{"formula": "Ni3Pt", "sg": "I4/mmm", "xc": "r²SCAN", "density of states within about 0.4 eV of the Fermi level [states/eV per atom]": 1.114, "spin polarisation near the Fermi level [%]": -75.35, "largest spin moment on one atom [μB]": 0.867}
{"formula": "Ga8Mg2Pd", "sg": "P4/mmm", "case": "neutral vacant gallium site (site 1 of 3), 33-atom cell", "xc": "HSE", "remark": "doubtful: a reported test of magnetic order or of stability may not show what is said of it", "density of states within about 0.4 eV of the Fermi level [states/eV per atom]": 0.260}
{"formula": "GeMn3Sc2", "sg": "P63/mmc", "xc": "r²SCAN", "density of states within about 0.4 eV of the Fermi level [states/eV per atom]": 0.780}
{"formula": "PPt3Sr", "sg": "C2/m", "case": "substitutional palladium on the platinum site (12-fold site), 1 in 18", "xc": "BEEF-vdW", "density of states within about 0.4 eV of the Fermi level [states/eV per atom]": 0.384}
{"formula": "Fe2PdPt", "sg": "P2/m", "case": "substitutional gold on the platinum site, 1 in 8", "xc": "HSE", "remark": "doubtful: the cells may be in different spin or electronic states, so their differences needn't come from the stated change", "density of states within about 0.4 eV of the Fermi level [states/eV per atom]": 0.295, "spin polarisation near the Fermi level [%]": -39.50, "net spin moment of the cell [μB]": 59.16, "largest spin moment on one atom [μB]": 3.631}
{"formula": "Al6BaPt4", "sg": "P-6m2", "xc": "GGA-PBEsol", "density of states within about 0.4 eV of the Fermi level [states/eV per atom]": 0.372}
{"formula": "δ-molybdenum mononitride", "sg": "P63mc", "case": "substitutional iridium on the molybdenum site (site 1 of 2), 4.17% Ir", "xc": "DFT-LDA", "density of states within about 0.4 eV of the Fermi level [states/eV per atom]": 0.378}
{"formula": "F6NbZn", "sg": "P312", "xc": "r²SCAN", "density of states within about 0.4 eV of the Fermi level [states/eV per atom]": 0.968}